C3N (space group No. 65)
functional: r²SCAN+D3(BJ)
lattice constant a: 4.254 Å
lattice constant b: 7.362 Å
lattice constant c: 6.399 Å

HfSnS3Se (space group No. 44)
functional: r²SCAN+SOC
remark: doubtful: it includes the strain energy of another functional's geometry
formation energy: -1.07 eV/atom

ordered Ge1.5Si3.5C (space group No. 156), point defect In_Ge (next to 1 Ge and 3 Si), substitution level 1/12
functional: r²SCAN+SOC
remark: doubtful: it includes the strain energy of another functional's geometry
substitution energy: 1.47 eV

YS2 (space group No. 12), point defect Hf_Y, substitution level 1/8
functional: OFR2
calculated widest gap near the Fermi level: 1.729 eV
calculated gap between filled and empty levels: 0.000 eV

Ca2Au3InAl4 (space group P-4m2), Cd substituting for In, 1 in 4
functional: OFR2
remark: doubtful: it includes the strain energy of another functional's geometry
substitution energy: 0.19 eV

ZrS2I2 (space group No. 12)
functional: rVV10
mean electron effective mass: 1.32 m_e

Ga2AlP2Sb (space group Cm), (010) surface, 8.0 Å film
functional: HSE06 hybrid DFT
calculated smallest direct gap: 1.889 eV

Hf2ZnSi (space group No. 2), point defect Pb_Si, substitution level 1/8
functional: BEEF-vdW
density of states within about 0.4 eV of the Fermi level: 0.569 states/eV per atom

PdCu3, film, in (100) orientation,, approx. thickness 7 Å, Zn instead of the outermost Cu
functional: HSE06 hybrid DFT
calculated band gap: 0.00 eV

Tl2ReBr6 (space group C2/m)
functional: OFR2
remark: not the ground state
calculated widest gap near the Fermi level: 0.726 eV
calculated gap between filled and empty levels: 0.726 eV

Zr2MoN3 (100) (space group No. 12), t_film = 17.1 Å
functional: r2SCAN meta-GGA
density of states within about 0.2 eV of the Fermi level: 0.343 states/eV per atom

D022 NbAl3, point defect Hf_Al (site 1 of 2), substitution level 1/27
functional: DFT (PBEsol)
substitution energy: 0.86 eV